{"formula": "Nb2Mn3Co", "sg": "R-3m", "xc": "OFR2", "DOS within ~0.2 eV of E_F [states/eV per atom]": 1.063}